First-principles data

We ran rev-vdW-DF2 on a 5-atom Ni cluster on β-Si3N4(10-10) with 4.5 NH2 and 4.5 NH per nm² (unreacted with the surface) (remark: the same calculation in r2SCAN+rVV10 missed its lab check; an atom lies within the surface; rests on an intact structure that is metastable against reacting with the surface; the flat form isn't level) and found that its energy of the heaped or upright form less the flat-lying form is -0.99 eV.
When Zn_5 cluster on TiN(111) with F at 100% of the next-layer N sites (unreacted with the surface) is calculated with RPBE (remark: the same calculation in r2SCAN+rVV10 missed its lab check; a larger cell may hold a lower, longer shape; an idealized termination), the energy of the heaped or upright form less the flat-lying form is -0.30 eV.
We ran rev-vdW-DF2 on a 2-atom Re cluster on Si(111), with one CH3 on each top Si atom (unreacted with the surface) (remark: the same calculation in r2SCAN+rVV10 missed its lab check; rests on an intact structure that is metastable against reacting with the surface) and found that its energy of the heaped or upright form less the flat-lying form is 0.03 eV.